{"compound": "CaCu2As2 (100)", "space_group": "No. 129", "system": "6.2 Å thin film", "method": "r²SCAN", "average nearest-neighbour interatomic distance [Å]": 2.550, "vertical distance between the film's topmost and bottommost nuclei [Å]": 4.658, "shortest interatomic distance [Å]": 2.386}
{"compound": "Fe2RhAu (100)", "space_group": "No. 139", "system": "5.7 Å thin film", "method": "GGA-PBEsol", "average nearest-neighbour interatomic distance [Å]": 2.603, "vertical distance between the film's topmost and bottommost nuclei [Å]": 3.868, "shortest interatomic distance [Å]": 2.567}
{"compound": "La2Rh2Bi", "system": "(100)-oriented film, film thickness ~8 Å, plane indexed on the ordered lattice, Nd replacing the outermost La atoms", "method": "GGA-PBEsol", "average nearest-neighbour interatomic distance [Å]": 2.692, "height difference Δz between the highest and lowest atoms [Å]": 6.166, "separation between a replacement atom and the closest atom in the rest of the thin film [Å]": 2.643}
{"compound": "CaMnRuSi2", "space_group": "I-4m2", "system": "(100) surface, 6.0 Å film", "method": "r²SCAN", "average nearest-neighbour interatomic distance [Å]": 2.520, "vertical distance between the film's topmost and bottommost nuclei [Å]": 4.394, "shortest interatomic distance [Å]": 2.346}
{"compound": "AgZnVO4", "system": "(100) film, about 8 Å thick, with Se for the outermost O", "method": "GGA-PBEsol", "average nearest-neighbour interatomic distance [Å]": 1.933, "height difference Δz between the highest and lowest atoms [Å]": 8.465, "separation between a replacement atom and the closest atom in the rest of the thin film [Å]": 2.287}
{"compound": "NbWS4", "space_group": "No. 8", "system": "2D sheet, 1-layer", "method": "r²SCAN+D3(BJ)", "average nearest-neighbour interatomic distance [Å]": 2.419, "height difference Δz between the highest and lowest atoms [Å]": 3.124, "lattice parameter a [Å]": 3.263, "b-axis lattice constant [Å]": 5.664}
{"compound": "TaIr2Cu (100)", "space_group": "No. 139", "system": "7.9 Å thin film", "method": "r²SCAN", "average nearest-neighbour interatomic distance [Å]": 2.625, "vertical distance between the film's topmost and bottommost nuclei [Å]": 6.144, "shortest interatomic distance [Å]": 2.597}
{"compound": "CdZn3S4", "space_group": "Pmn21", "system": "(010) surface, 13.4 Å film", "method": "r²SCAN", "average nearest-neighbour interatomic distance [Å]": 2.314, "vertical distance between the film's topmost and bottommost nuclei [Å]": 12.83, "shortest interatomic distance [Å]": 2.173}
{"compound": "NaCl-type neptunium monotelluride (110)", "system": "12.9 Å thin film", "method": "GGA-PBEsol", "average nearest-neighbour interatomic distance [Å]": 3.032, "vertical distance between the film's topmost and bottommost nuclei [Å]": 11.28, "shortest interatomic distance [Å]": 2.975}
{"compound": "Ag2Sn (100)", "space_group": "No. 139", "system": "7.3 Å thin film", "method": "r²SCAN", "average nearest-neighbour interatomic distance [Å]": 2.843, "vertical distance between the film's topmost and bottommost nuclei [Å]": 5.434, "shortest interatomic distance [Å]": 2.835}
{"compound": "NdCo2As2 (101)", "space_group": "No. 139", "system": "7.4 Å thin film", "method": "GGA-PBEsol", "average nearest-neighbour interatomic distance [Å]": 2.401, "vertical distance between the film's topmost and bottommost nuclei [Å]": 6.406, "shortest interatomic distance [Å]": 2.220}
{"compound": "CaCuAs (110)", "space_group": "No. 109", "system": "7.2 Å thin film", "method": "r²SCAN", "average nearest-neighbour interatomic distance [Å]": 2.531, "vertical distance between the film's topmost and bottommost nuclei [Å]": 6.135, "shortest interatomic distance [Å]": 2.273}
{"compound": "TaCo6Si6 (10-11)", "space_group": "No. 191", "system": "10.9 Å thin film", "method": "r²SCAN", "average nearest-neighbour interatomic distance [Å]": 2.313, "vertical distance between the film's topmost and bottommost nuclei [Å]": 9.662, "shortest interatomic distance [Å]": 2.227}
{"compound": "HfAuIn (001)", "space_group": "No. 63", "system": "8.4 Å thin film", "method": "r²SCAN", "average nearest-neighbour interatomic distance [Å]": 2.849, "vertical distance between the film's topmost and bottommost nuclei [Å]": 7.629, "shortest interatomic distance [Å]": 2.749}
{"compound": "BaCaAu2As2 (11-20)", "space_group": "No. 164", "system": "11.1 Å thin film", "method": "GGA-PBEsol", "average nearest-neighbour interatomic distance [Å]": 2.748, "vertical distance between the film's topmost and bottommost nuclei [Å]": 9.182, "shortest interatomic distance [Å]": 2.520}
{"compound": "CoNi2Se4 (010)", "space_group": "No. 12", "system": "3.6 Å thin film", "method": "r²SCAN", "average nearest-neighbour interatomic distance [Å]": 2.263, "vertical distance between the film's topmost and bottommost nuclei [Å]": 2.140, "shortest interatomic distance [Å]": 2.252}
{"compound": "IrRhIn2 (110)", "space_group": "No. 225", "system": "9.1 Å thin film", "method": "r²SCAN", "average nearest-neighbour interatomic distance [Å]": 2.727, "vertical distance between the film's topmost and bottommost nuclei [Å]": 7.189, "shortest interatomic distance [Å]": 2.676}
{"compound": "In3AlSb4", "space_group": "C2/m", "system": "(100) surface, 7.0 Å film", "method": "GGA-PBEsol", "average nearest-neighbour interatomic distance [Å]": 2.848, "vertical distance between the film's topmost and bottommost nuclei [Å]": 4.411, "shortest interatomic distance [Å]": 2.727}
{"compound": "Pd3AgTe (010)", "space_group": "No. 11", "system": "7.1 Å thin film", "method": "r²SCAN", "average nearest-neighbour interatomic distance [Å]": 2.652, "vertical distance between the film's topmost and bottommost nuclei [Å]": 5.344, "shortest interatomic distance [Å]": 2.536}
{"compound": "WC-type ruthenium monoboride (11-20)", "system": "8.5 Å thin film", "method": "r²SCAN", "average nearest-neighbour interatomic distance [Å]": 2.103, "vertical distance between the film's topmost and bottommost nuclei [Å]": 7.063, "shortest interatomic distance [Å]": 2.021}
{"compound": "Ir2InO6", "space_group": "P-31m", "system": "(11-20) surface, 7.7 Å film", "method": "r²SCAN", "average nearest-neighbour interatomic distance [Å]": 1.958, "vertical distance between the film's topmost and bottommost nuclei [Å]": 7.043, "shortest interatomic distance [Å]": 1.849}
{"compound": "TiGeO4", "system": "(100)-oriented film, film thickness ~9 Å, plane indexed on the ordered lattice, Hf replacing the outermost Ti atoms", "method": "GGA-PBEsol", "average nearest-neighbour interatomic distance [Å]": 1.870, "height difference Δz between the highest and lowest atoms [Å]": 8.377, "separation between a replacement atom and the closest atom in the rest of the thin film [Å]": 1.912}
{"compound": "YZrZn2 (110)", "space_group": "No. 123", "system": "4.8 Å thin film", "method": "r²SCAN", "average nearest-neighbour interatomic distance [Å]": 2.840, "vertical distance between the film's topmost and bottommost nuclei [Å]": 2.876, "shortest interatomic distance [Å]": 2.758}
{"compound": "V4MoIr5 (110)", "space_group": "No. 123", "system": "7.7 Å thin film", "method": "r²SCAN", "average nearest-neighbour interatomic distance [Å]": 2.552, "vertical distance between the film's topmost and bottommost nuclei [Å]": 5.708, "shortest interatomic distance [Å]": 2.510}
{"compound": "Pb2CdSTe2 (11-20)", "space_group": "No. 164", "system": "10.8 Å thin film", "method": "HSE", "average nearest-neighbour interatomic distance [Å]": 2.797, "vertical distance between the film's topmost and bottommost nuclei [Å]": 9.034, "shortest interatomic distance [Å]": 2.693}
{"compound": "UPTe (100)", "space_group": "No. 139", "system": "6.0 Å thin film", "method": "GGA-PBEsol", "average nearest-neighbour interatomic distance [Å]": 2.786, "vertical distance between the film's topmost and bottommost nuclei [Å]": 5.503, "shortest interatomic distance [Å]": 2.573}
{"compound": "In4GaP4Sb (010)", "space_group": "No. 44", "system": "4.2 Å thin film", "method": "GGA-PBEsol", "average nearest-neighbour interatomic distance [Å]": 2.464, "vertical distance between the film's topmost and bottommost nuclei [Å]": 5.263, "shortest interatomic distance [Å]": 2.288}
{"compound": "LaNiRuGe2 (100)", "space_group": "No. 119", "system": "6.1 Å thin film", "method": "r²SCAN", "average nearest-neighbour interatomic distance [Å]": 2.477, "vertical distance between the film's topmost and bottommost nuclei [Å]": 4.658, "shortest interatomic distance [Å]": 2.294}
{"compound": "dicopper trioxide (Cu2O3)", "space_group": "No. 43", "system": "(110) face, 14.9 Å thin film", "method": "r²SCAN", "average nearest-neighbour interatomic distance [Å]": 1.813, "vertical distance between the film's topmost and bottommost nuclei [Å]": 14.29, "shortest interatomic distance [Å]": 1.768}
{"compound": "Ag2AlF5 (100)", "space_group": "No. 71", "system": "9.2 Å thin film", "method": "HSE", "average nearest-neighbour interatomic distance [Å]": 1.950, "vertical distance between the film's topmost and bottommost nuclei [Å]": 7.609, "shortest interatomic distance [Å]": 1.745}
{"compound": "HfZrCSi", "system": "(110)-oriented film, film thickness ~12 Å, plane indexed on the ordered lattice, Ge replacing the outermost Si atoms", "method": "GGA-PBEsol", "average nearest-neighbour interatomic distance [Å]": 2.403, "height difference Δz between the highest and lowest atoms [Å]": 11.17, "separation between a replacement atom and the closest atom in the rest of the thin film [Å]": 2.569}
{"compound": "tetragonal caesium pertechnetate (001)", "system": "10.4 Å thin film", "method": "r²SCAN", "average nearest-neighbour interatomic distance [Å]": 1.943, "vertical distance between the film's topmost and bottommost nuclei [Å]": 8.894, "shortest interatomic distance [Å]": 1.706}